Calculated properties

optPBE-vdW gives AlAu$_5$Pd$_6$ (space group Immm, #71) a density of states within about 0.4 eV of the Fermi level of 0.405 states/eV per atom. DFT-r2SCAN predicts that TiTaZrHfO$_8$ (space group P2, #3) has a mean distance from Hf to its 6 nearest neighbours of 2.067 Å and a mean distance from Zr to its 6 nearest neighbours of 2.088 Å. PET-OMAD-S (machine-learned potential) gives Al$_6$AgSr (space group P4/mmm, #123) a volume of 20.5 Å³/atom. DFT-HSE06 predicts that Nb$_2$TaHfC$_4$ (space group R3m, #160) has a density of states within about 0.2 eV of the Fermi level of 0.248 states/eV per atom. DFT-r2SCAN gives Al$_5$CuRh$_6$ (010) (space group Cmmm, #65) (12.6 Å film) a surface energy of 2.28 J/m2. DFT-PBEsol gives NiTa (space group P4/mmm, #123) a density of states within about 0.4 eV of the Fermi level of 0.911 states/eV per atom. DFT-r2SCAN predicts that SnCdPb$_2$Te$_4$ (11$\bar{2}$0) (space group R3m, #160) (6.7 Å film) has an ionization potential of 4.77 eV. MACE-MPA-0 (machine-learned potential) predicts that Y$_2$Cu$_2$GeSn (space group P3m1, #156) has a lowest optical phonon at the zone centre (negative if imaginary) of 92.01 cm⁻¹. DFT-HSE06 gives Ga$_2$InAs$_2$Sb (010) (space group Cm, #8) (4.2 Å film) a surface energy of 0.43 J/m2. SG4 gives an antimony substitutional on silicon in Ag$_2$AuSiSe$_4$ (space group I$\bar{4}$2m, #121) (1 in 4) a density of states within about 0.4 eV of the Fermi level of 0.457 states/eV per atom. r²SCAN+D3(BJ) predicts that a neutral vacancy on the molybdenum sublattice (site 1 of 3) in Mo$_3$WS$_2$Te$_6$ (space group Pm, #6) (24-atom cell) has a mean outward shift of the defect site's first shell of neighbours of 0.038 Å and a largest shift of a host atom of 0.562 Å. DFT-r2SCAN predicts that a neutral vacancy on the barium sublattice (site 1 of 2) in CaBa$_3$Se$_4$ (space group P4/mmm, #123) (32-atom cell, from the pure elements) has a formation energy of 7.24 eV. PET-MAD-S 1.6 (machine-learned potential) gives Li2AgAsSe2S2 (space group Fmm2) a formation energy of -0.65 eV/atom. DFT-PBEsol gives CoUP$_2$ (space group P4/nmm, #129) a lattice constant a of 3.647 Å, a lattice constant c of 9.081 Å, a density of 9.871 g/cm³, a mean distance to the nearest neighbour of 2.467 Å and a shortest distance between two atoms of 2.247 Å. WC gives In$_3$Te (001) (space group Pnma, #62) (9.7 Å film) a work function of 3.95 eV. DFT (LDA) gives Cd substituting for Co in Co3Si (space group P63/mmc) (1 in 18) a density of states within about 0.4 eV of the Fermi level of 1.387 states/eV per atom. DFT-r2SCAN gives a neutral vacancy on the nitrogen sublattice (site 4 of 4) in SnMg$_3$SrN$_4$ (space group Cm, #8) (27-atom cell) a net spin moment of the cell of 1 μB and a largest spin moment on one atom of 0.057 μB. DFT-HSE06 predicts that Ni$_2$Fe$_3$Mn$_2$ (100) (space group C2/m, #12) (4.9 Å film) (remark: not the ground state; doubtful: it includes the strain energy of another functional's geometry) has a surface energy of 1.63 J/m2. PBEsol+DMFT predicts that the (001) surface of V4SbSe8 (space group F-43m) (15.3 Å film) has a largest lasting moment of a d shell in the paramagnet of 2.435 μB and a largest instantaneous moment of a d shell of 2.756 μB. DFT-HSE06 gives a germanium substitutional on aluminum (site 1 of 6) in Al$_{12}$Nb$_3$Ta (space group P2/m, #10) (1 in 24) a density of states within about 0.4 eV of the Fermi level of 0.148 states/eV per atom. DFT-PBEsol gives CdK$_2$SiTe$_4$ (100) (space group I$\bar{4}$2m, #121) (8.5 Å film) an ionization potential of 5.36 eV. DFT-HSE06 predicts that AgPdSc$_2$ (space group Fm$\bar{3}$m, #225) (remark: doubtful: it includes the strain energy of another functional's geometry) has a formation energy of -0.66 eV/atom. r²SCAN+D3(BJ)-ATM gives Ag substituting for Sr in SrSnO3 (space group R-3c) (12.5% Ag) a net spin moment of the cell of 1 μB and a largest spin moment on one atom of 0.212 μB. rMS-RPBEl predicts that neutral platinum on the scandium site in Al$_2$Pt$_3$Sc (space group P6$_3$/mmc, #194) (48-atom cell) has a density of states within about 0.4 eV of the Fermi level of 0.303 states/eV per atom. DFT-HSE06 gives VNb$_2$Ta$_4$C$_7$ (space group R3m, #160) a density of states within about 0.4 eV of the Fermi level of 0.288 states/eV per atom. r²SCAN+D3(BJ) gives a sheet of NbGeTe4 (space group Cmc21) (2 layers) a cleavage energy of 0.41 J/m2. DFT-HSE06 gives a thallium substitutional on indium in chalcopyrite copper indium disulfide (1 in 8) a computed widest gap near the Fermi level of 0.941 eV and a computed gap between filled and empty levels of 0.941 eV. When undoped CuInS2 (I-42d) is measured, the band gap is 1.53 eV (bulk). DFT-r2SCAN gives a selenium substitutional on chlorine (4-fold site) in rubidium silver bismuth chloride (space group I4/m, #87) (1 in 18) a lattice constant a of 7.374 Å, a lattice constant c of 11.07 Å, a mean distance from the doped site to its 2 nearest neighbours of 2.602 Å and a change in volume per atom of -0.244 %. DFT-HSE06 gives the (010) surface of AgSbTe2 (space group C2/m) (4.3 Å film) an ionization potential of 4.68 eV. rVV10 gives HfSn4Se10 (space group C2/m) (remark: doubtful: it relaxed to a cell whose proportions differ from the given one's by over 8%) a density of states within about 0.4 eV of the Fermi level of 0.261 states/eV per atom. DFT-PBEsol gives a neutral vacancy on the cadmium sublattice in ZnCdMg$_2$Se$_4$ (space group P3m1, #156) (32-atom cell, from the pure elements) a formation energy of 3.30 eV. WC gives ZrScN$_2$ (11$\bar{2}$0) (space group R$\bar{3}$m, #166) (9.6 Å film) (remark: doubtful) a density of states within about 0.2 eV of the Fermi level of 0.382 states/eV per atom.